First-principles data

According to DFT (r2SCAN), hexagonal Sc2CSb [P63/mmc, #194] (at the lattice parameters of Ti2CSb) (remark: without LO-TO splitting) has a highest phonon wavenumber at q = 0 (without LO–TO splitting) of 639 cm⁻¹. At the PET-OMat-S (machine-learned potential) level, delta-AuSn (+0.5% [11-20] uniaxial strain) (remark: without LO-TO splitting) shows a highest phonon wavenumber at q = 0 (without LO–TO splitting) of 154 cm⁻¹. At the HISS level, tetragonal Sr2Cu2HgO2Se2 [I4/mmm, #139] (remark: without LO-TO splitting) shows a highest phonon wavenumber at q = 0 (without LO–TO splitting) of 594 cm⁻¹. At the MACE-MPA-0 (machine-learned potential) level, tetragonal Ti2Pt2NiCuAl2 [P-4m2, #115] (-3% uniaxial deformation along [001], cell otherwise fixed) (remark: without LO-TO splitting) shows a highest phonon wavenumber at q = 0 (without LO–TO splitting) of 330 cm⁻¹. According to SevenNet-0 (machine-learned potential), tetragonal MgTeO4 [I-4, #82] (remark: without LO-TO splitting) has a highest phonon wavenumber at q = 0 (without LO–TO splitting) of 815 cm⁻¹. According to HSE06+D3, monoclinic AlSCl [P21/m, #11] (remark: without LO-TO splitting) has a highest phonon wavenumber at q = 0 (without LO–TO splitting) of 601 cm⁻¹. At the HISS level, TiSe [P63/mmc] (remark: without LO-TO splitting) shows a highest phonon wavenumber at q = 0 (without LO–TO splitting) of 291 cm⁻¹. At the optB88-vdW level, rhombohedral scandium gold selenide ScAuSe2 [R3m, #160] (remark: without LO-TO splitting) shows a highest phonon wavenumber at q = 0 (without LO–TO splitting) of 269 cm⁻¹.